At the DFT-PBEsol level, CdZnO2 in Cmc21 shows a formation energy of -1.21 eV per atom.
According to MACE-MPA-0 (machine-learned potential), intermetallic Cu₂Ni₃Pd₂ in Cm has a shear modulus (Hill average) of 62.41 GPa, a Young's modulus (Hill average) of 165.8 GPa, a highest zone-centre vibration of the computed cell of 221.4 cm⁻¹, an energy of mixing from Cu2Pd5 and Cu2Ni5 in the C2/m structure of 22.35 meV/atom, a Poisson's ratio (Hill average) of 0.329 and a longitudinal speed of sound in a polycrystal of 5.018 km/s.
At the DFT-r2SCAN level, a neutral W antisite on the Ru site in intermetallic WRuCo₂ in P4/mmm (calculated in a cell of 32 atoms) shows a density of states within about 0.4 eV of the Fermi level of 0.752 states/eV per atom.
According to DFT-r2SCAN, intermetallic RhNiAl₂ in P4/mmm has a lattice constant a of 4.054 Å.
At the DFT-PBEsol level, the strontium lead telluride SrPb₂Te₃ in C2/m shows a calculated band gap of 1.12 eV.
According to r²SCAN+D3(BJ), the rhodium niobium oxide RhNbO₄ in P2/c has a formation energy of -2.06 eV per atom.
According to rev-vdW-DF2, intermetallic AgCuAu₂Sn₂ in C2/m has a density of states within about 0.4 eV of the Fermi level of 0.311 states/eV per atom.
According to DFT-r2SCAN, intermetallic NbAu₆Ni in P4/mmm has a volume of 16.8 Å³ per atom.
At the DFT-PBEsol level, a (110)-oriented intermetallic MoCo₂Al surface in P4/mmm (t_film = 3.8 Å) shows a work function of 4.65 eV.
According to DFT-r2SCAN, the (11-20) facet of gold tin arsenide AuSnAs in P3m1 (t_film = 3.9 Å) has a density of states within about 0.2 eV of the Fermi level of 0.625 states/eV per atom.
At the DFT-r2SCAN level, Fe incorporated on the Sn sublattice (site 2 of 2) in mercury zinc tin antimonide HgZnSn₂Sb₄ in I-4 (substituted fraction x = 1/8) shows a calculated gap between filled and empty levels of 0.000 eV.
According to DFT-HSE06, Pb incorporated on the Ga sublattice (next to 8 Ga and 4 Nb) in intermetallic TiNbGa₆ in P4/mmm (substituted fraction x = 1/24) has a density of states within about 0.4 eV of the Fermi level of 0.202 states/eV per atom.
At the DFT-PBEsol level, a neutral Ge-on-W antisite in TaWGe2Si2 in P4/mmm (24-atom cell) shows a density of states within about 0.4 eV of the Fermi level of 0.324 states/eV per atom.
At the HLE17 level, the (110) facet of rubidium calcium bromide Rb₂CaBr₄ in C2/m (t_film = 8.2 Å) shows an electron affinity of 2.35 eV.
At the DFT-r2SCAN level, intermetallic Ca₄Zn₃In in I4/mmm shows a calculated band gap of 0.00 eV.
According to DFT-PBEsol, a (010)-oriented Cs₂Cd₂SPo₂ surface in C2/m (t_film = 4.7 Å) has a surface energy of 0.28 J/m².
According to rVV10, Se incorporated on the Te sublattice (site 3 of 3) in Hf₄S₅Te₃ in Pm (substituted fraction x = 1/6) (remark: doubtful) has a density of states within about 0.4 eV of the Fermi level of 0.155 states/eV per atom.
According to DFT-PBEsol, a (001)-oriented intermetallic ScTiNi surface in Pnma (t_film = 14.7 Å) has a calculated band gap of 0.00 eV.
According to DFT-r2SCAN, Y2PTe in R-3m has a volume of 26.0 Å³ per atom.
According to DFT-r2SCAN, the (10-11) surface of CaSn2Bi2 in R-3m (3.9 Å film) has a work function of 4.37 eV.
At the OFR2 level, intermetallic TiVWMn in F-43m (remark: doubtful: it includes the strain energy of another functional's geometry) shows a formation energy of -0.10 eV per atom.
At the HISS level, the (110) surface of Fe3CoPt4 in P4/mmm (7.6 Å film) shows a calculated band gap of 0.00 eV.
At the DFT-HSE06 level, U₂N₂Te in P-3m1 shows a density of states within about 0.4 eV of the Fermi level of 0.404 states/eV per atom, a spin polarisation near the Fermi level of 99.48 % and a largest spin moment on one atom of 1.582 μB.
At the r²SCAN+SOC level, Pb incorporated on the Sn sublattice (site 2 of 3) in intermetallic La₄GaSn₃ in Pmm2 (substituted fraction x = 1/12) (remark: doubtful: it includes the strain energy of another functional's geometry) shows a substitution energy of 0.25 eV.